Computed values

With BEEF-vdW, we obtain for neutral V_B in tetragonal Mg2Ir5ZnB2 (P4/mbm) (40-atom cell) a N(E) within ~0.4 eV of E_F of 0.474 states/eV per atom.
With BEEF-vdW, we obtain for neutral V_Ni (next to 1 Co, 7 Cu and 4 Ni) in monoclinic CoNi2Cu5 (Pm) (32-atom cell) a N(E) within ~0.4 eV of E_F of 0.776 states/eV per atom, a spin polarization around the Fermi energy of -48.24 %, a cell spin magnetic moment of 8.947 μB and a maximum spin magnetic moment on a single atom of 1.723 μB.
Calculations on trigonal Co2AlSi2 (P-3m1) with r²SCAN yield a N(E) within ~0.4 eV of E_F of 0.335 states/eV per atom.
With HSE12s, we obtain for tetragonal Ta2Co3Ni3Al4 (I4/mmm) a N(E) within ~0.4 eV of E_F of 0.399 states/eV per atom.
With HSE06+D3(BJ), we obtain for monoclinic NbW3S7Se (Cm) a N(E) within ~0.4 eV of E_F of 0.209 states/eV per atom.
Calculations on neutral V_W in cubic ZrNbW4 (F-43m) (24-atom cell) with HSE06 yield a N(E) within ~0.4 eV of E_F of 0.463 states/eV per atom.
With HSE06, we obtain for trigonal Ni2Au3CuSn6 (P-31m) a N(E) within ~0.4 eV of E_F of 0.311 states/eV per atom.
With LDA, we obtain for tetragonal LaY3Pd12 (P4/mmm) a N(E) within ~0.4 eV of E_F of 0.573 states/eV per atom.
With HSE06, we obtain for neutral V_Sn (next to 3 Au and 1 Cu) in triclinic Au4CuInSn6 (P1) (24-atom cell) a N(E) within ~0.4 eV of E_F of 0.357 states/eV per atom.
With r²SCAN, we obtain for SrYZn2Ga2 (C2/m) a N(E) within ~0.4 eV of E_F of 0.346 states/eV per atom.
With r2SCAN+rVV10, we obtain for Ba substituting for Sr in Sr2Pd3 (C2/c) (1 in 12) a N(E) within ~0.4 eV of E_F of 0.283 states/eV per atom.
Calculations on Cu2GeSTe2 (Cm) with r2SCAN+SOC yield a N(E) within ~0.4 eV of E_F of 0.285 states/eV per atom.
Calculations on I_Te in rhombohedral Y2BiTe (R-3m) (1 in 7) with GGA-PBEsol yield a N(E) within ~0.4 eV of E_F of 0.454 states/eV per atom.
Calculations on tetragonal NbMo2Pt (P4_2/mmc) with r2SCAN+SOC yield a N(E) within ~0.4 eV of E_F of 1.066 states/eV per atom.
With GGA-PBEsol, we obtain for orthorhombic SnSeTe (Pnma) a N(E) within ~0.4 eV of E_F of 0.281 states/eV per atom.
Calculations on Li substituting for Ga in Ba3Ga2Al3 (P63/mmc) (1 in 8) with GGA-PBEsol yield a N(E) within ~0.4 eV of E_F of 0.507 states/eV per atom.